First-principles data

r2SCAN+rVV10 gives the band of the antisymmetric N-H stretch of weakly hydrogen-bonded NH2 bonded to Si (one mode per cell) at the reacting site after the step N-H* + MoO2Cl2 → N-MoO2Cl* + HCl on Si(100)-(2×1) with 0.5 ML NH2 and 0.5 ML H (one of each on every dimer, NH2 all on one side of the row) (1.2 nm² cell) (remark: the product may have lower forms) a mean length of the stretching bonds of 1.010 Å, a Cartesian force constant between the bond's two atoms (along the bond) of 42.4 eV/Å² and a hydrogen-bond length from H to O of 2.32 Å.
GGA-PBEsol gives the band of the Si-O stretch of O bonded to Hf and Si (mixed with the Hf-O stretch of O bonded to Hf and Si; one mode per cell) at the reacting site after the step O-H* + HfBr4 → O-HfBr3* + HBr on (101) surface of α-cristobalite SiO2 with 4.9 Q³ silanols/nm² (1.6 nm² cell) (remark: the product may have lower forms) a mean length of the stretching bonds of 1.630 Å.
rev-vdW-DF2 predicts that the band of the antisymmetric N-H stretch of weakly hydrogen-bonded NH2 bonded to Si (2 modes per cell) at the reacting site before the step N-H* + SiH3(NiPr2) → N-SiH3* + HNiPr2 on β-Si3N4(0001) with 6.0 NH2 and 6.0 NH per nm² (1.5 nm² cell) has a mean length of the stretching bonds of 1.021 Å.